NH2 on Rh(111) at an initial Cp coverage of 1.9 nm⁻² (lateral cell area: 1.57 nm²) was studied in rev-vdW-DF2, where its shortest N–Rh bond length between adsorbate and surface equals 2.07 Å and its N–H bond distance in the adsorbate equals 1.02 Å.